DFT results

Crystal & Symmetry & Theory & Volume [Å³/atom] \\
\hline
SrCrF5 & P2_12_12_1 & r2SCAN+U & 13.2 \\